Calculated properties

[r2SCAN] Nb2N3 in Pnma, Cu at infinite dilution: heat of solution of Cu = 2.68 eV, heat of solution of Cu at saturation = 2.68 eV, change of volume by one atom of Cu = 8.0 Å³, excess of the heat at saturation over that from the element = 0.00 eV
[r²SCAN+U] Cu8Ba15NaO24 in C2: volume = 16.9 Å³ per atom
[HSE06] SnZnLi2Te4 in I-42m: calculated least direct gap = 1.39 eV, calculated band gap with spin-orbit coupling = 1.06 eV
[r²SCAN+rVV10] Ac2AsTe in Pmmn: volume = 35.1 Å³ per atom